Be4 Ni3 Si2 (11-20) (R3m, #160), without spin polarization
functional: PBEsol
surface energy: 2.1 J/m2

Au6 Li1 Sc1 (1 1 0) (Fm-3m, #225)
functional: r2SCAN
surface energy: 1.0 J/m2

Ba1 O2 Zn1 (0 2 1) (Pbca, #61)
functional: r2SCAN+rVV10
surface energy: 0.8 J/m2

Al1 F5 Sn1 (1 0 0) (P2_12_12_1, #19)
functional: r2SCAN
surface energy: 0.1 J/m2